Calculated properties

Formula; Symmetry; Functional; Energy of formation [eV per atom]
BaLaMn2O5; P4/nmm; r2SCAN+U; -2.82
LiInGe2P4; I-4; HSE06 hybrid DFT; -0.26
WAsO4; P1; r2SCAN+rVV10; -1.88
LiBa6Ru2Nb8O30; Amm2; r2SCAN meta-GGA; -2.86
Hf2GeO2; Cmcm; r2SCAN meta-GGA; -2.48
NaSr2Se; P4/nmm; r2SCAN meta-GGA; -1.15
EuTa2S6; P-31m; r2SCAN meta-GGA; -1.37
CoPd3Cu4; Im-3m; r2SCAN meta-GGA; -0.03
IrZn2Sb; Cmc21; r2SCAN+rVV10; -0.26
SrCoSb2S5; C2/c; r2SCAN meta-GGA; -0.74
ScPS4; P21/c; r2SCAN meta-GGA; -1.07
NiCr3O6; P21; r2SCAN+U; -1.95
Ga2Si2O7; C2/m; r2SCAN meta-GGA; -2.54
UNb3; P2/m; r2SCAN meta-GGA; -0.01
Ru(SCN)2; C2/m; r2SCAN+rVV10; 0.11
LaRuF7; P21/c; r2SCAN+rVV10; -3.09
NaBi2InSe4; R-3m; r2SCAN+rVV10; -0.64
Ti2SiO6; I-4; r2SCAN meta-GGA; -3.19
MgCo2Si4O10F2; P-1; r2SCAN+U+rVV10; -2.82
GaS2; Pbcn; r2SCAN+rVV10; -0.61
Mo3Bi; P2/m; r2SCAN+rVV10; 0.04
Ba2SmMgN3; P-1; r2SCAN meta-GGA; -0.90
CoMnSe3; Pmn21; r2SCAN+rVV10; -0.54
TiTa3N6; C2; r2SCAN meta-GGA; -1.35